Computed values

transition-state theory on HSE06-D3(BJ)//r2SCAN+rVV10 gives the reaction O-H* + HfCp2Me2 → O-Hf(C5H5)2Me* + CH4 (HfCp2Me2 = bis(cyclopentadienyl)dimethylhafnium) on a-SiO$_{2}$ slab with 4.1 surface OH per nm² (in-plane cell area 1.45 nm², pressure of the gas 10 Pa) (remark: r2SCAN+rVV10 missed its lab check on sticking probabilities; a lower path may exist; one patch of a glass that a learned potential made; the slab has a lower form) a Arrhenius activation energy of the reaction from the adsorbed state (250 °C) of 0.43 eV, a log10 of the rate constant of the reaction from the adsorbed state in s⁻¹ (250 °C) of 8.3, a log10 of the reverse rate constant in s⁻¹ (250 °C) of -7.3 and a log10 of the reaction probability per collision (250 °C) of 0.0.